DFT results

When orthorhombic CdMnTe<sub>2</sub> (space group Pmm2, no. 25) is calculated with AK13 (remark: not the ground state), the magnetic moment per atom is 1.25 Bohr magnetons per atom. When FeCo2Ga (space group Fm-3m) (-1.5% uniaxial strain along [111]) is calculated with PBEsol, the electronic density of states near the Fermi level (within about 0.2 eV) is 0.288 states/eV per atom, the average Fermi velocity is 5.874 10⁵ m/s, the spin polarization around the Fermi energy is 50.32 %, the largest on-site spin moment is 2.752 Bohr magnetons, the E(ε) − E(0) is 3.017 meV atom⁻¹ and the uniaxial normal stress (compression negative) is -5.836 GPa. We ran r2SCAN+rVV10 on orthorhombic CuZn<sub>2</sub>Al (space group Pmmn, no. 59) and found that its computed band gap is 0.00 eV. When monoclinic AgSbSe (space group C2/m, no. 12) (fixed AgSbTe cell) is calculated with r2SCAN (remark: doubtful: a control may not isolate what it is meant to, or may not be quite as described), the lowest zone-center optical phonon frequency (negative if imaginary) is 16.31 cm-1.